{"compound": "reaction 2 Ni(tmeda)Cl2(g) + 4 SiHCl3(g) → Ni2Si(s) + 2 tmeda(g) + 3 SiCl4(g) + 4 HCl(g)", "system": "tmeda: tetramethylethylenediamine", "method": "rev-vdW-DF2", "remark": "this method missed its lab check, putting depositions too far uphill", "ΔE_elec of reaction [eV]": -0.33, "thermodynamic driving force as ΔG of reaction at 200 °C, each gas at 1 bar [eV]": -2.61, "thermodynamic driving force as ΔG of reaction at 300 °C, each gas at 1 bar [eV]": -3.03, "thermodynamic driving force as ΔG of reaction at 400 °C, each gas at 1 bar [eV]": -3.45}
{"compound": "amorphous InGaZnO4", "system": "In atom (bonded to 4 O; 3.51 Å from the defect) at interstitial H (charge -1; as H on metal; nearest metals In at 1.7 Å, Ga at 1.9 Å, Ga at 2.9 Å, In at 3.4 Å and In at 3.5 Å)", "method": "HSE06 on r2SCAN geometries", "remark": "such values missed their lab check, which had only other elements; a learned potential made the glass; usually not the lowest form at this charge", "¹¹⁵In quadrupole coupling C_Q (eQV_zz/h) [MHz]": 268}